Crystal	Space group	Case	Method	Remark	Result
Sn3Pb4Si3	Imm2, orthorhombic	-	PET-OMAD-S (machine-learned potential)	-	formation enthalpy 0.3 eV per atom
Ge5Si4C	Imm2	-	SCAN	-	density of states N(E) averaged over approximately EF ± 0.2 eV 0.066 states/eV per atom
Zr2O	P42/mnm, tetragonal	-	WC	-	calculated band-gap energy 0.0 eV
Sr2PbSb2	Cmc21, orthorhombic	-	DFT-PBEsol	-	bulk modulus 32 GPa
NpCo2Ge2	I4/mmm, tetragonal	-	DFT-PBEsol	doubtful	formation enthalpy -0.2 eV per atom
Sr2CoZnO2S2	P3m1, trigonal	-	DFT-PBEsol	-	formation enthalpy -1.7 eV per atom
Sr2HfPbO6	R3	-	DFT-PBEsol	-	total (electronic + ionic) dielectric constant 48
Rb5LiSbAs	R3m	-	PET-OMat-S (machine-learned potential)	-	lowest zone-centre optic mode frequency (negative when imaginary) 33.15 cm⁻¹
Sc4AgGa2In	R-3m, rhombohedral	-	DFT (r2SCAN)	-	average volume per atom 20 Å3/atom
ZrSeTe	I212121	-	hybrid DFT (HSE06)	-	density 4.242 g cm⁻³; avg. NN distance rNN 2.603 Å; lattice constant a 6.332 Å; unit-cell parameter b 6.478 Å; unit-cell parameter c 11.37 Å; average nearest-neighbor distance at the 4-coordinate Zr site 2.640 Å
VCrCl4I2	C2/m, monoclinic	-	hybrid DFT (HSE06)	not the ground state; doubtful: it includes the strain energy of another functional's geometry	formation enthalpy -1.3 eV per atom
Pb2CdZnSe4	Pm	at 1 GPa	hybrid DFT (HSE06)	-	average volume per atom 31 Å3/atom
C20H8S2	P21/c	-	r2SCAN+D3(BJ)	-	formation enthalpy 0.0 eV per atom
C30H16N9	P-1, triclinic	under 2 GPa pressure	HSE06+D3(BJ)	doubtful: the run may have ended in a false, metastable or unconverged electronic or spin state	calculated band-gap energy 0.0 eV
Cd3Sn2SeTe4	Imm2	-	DFT (LDA)	-	density of states N(E) averaged over approximately EF ± 0.2 eV 0.220 states/eV per atom
MgCd2SSe2	P3m1, trigonal	-	evGW0@r2SCAN	-	calculated band-gap energy 1.2 eV
Hf2V3Rh	R-3m, rhombohedral	-	DFT-PBEsol	-	density of states N(E) averaged over approximately EF ± 0.2 eV 0.705 states/eV per atom; GH 68.25 GPa; Young's modulus (Voigt–Reuss–Hill average) 182.5 GPa; stiffness matrix element C11 261.2 GPa; stiffness matrix element C12 131.3 GPa; stiffness matrix element C13 153.9 GPa
Ta4RuCo7	P2/m	+1.2% biaxial strain in the (001) plane	DFT-PBEsol	-	calculated band-gap energy 0.0 eV
MnCo4Te6	R-3	-3% biaxial strain in the (0001) plane	DFT (LDA)	not the ground state	magnetic moment 0.3 Bohr magnetons per atom
Ge7C	P-43m	-0.8% biaxial strain in the (111) plane	TPSS	-	calculated band-gap energy 0.0 eV
C8H12P4	P-1, triclinic	-	rVV10	-	calculated direct band gap 2.058 eV
InHOSe	P21/m, monoclinic	-	hybrid DFT (HSE06)	-	calculated direct band gap 1.773 eV
NaCaCoH6	F-43m, cubic	-	DFT-PBEsol	-	lowest zone-centre optic mode frequency (negative when imaginary) 191.0 cm⁻¹
Nb3Ru4In	R-3m	-	optB88-vdW	-	density of states N(E) averaged over approximately EF ± 0.2 eV 0.999 states/eV per atom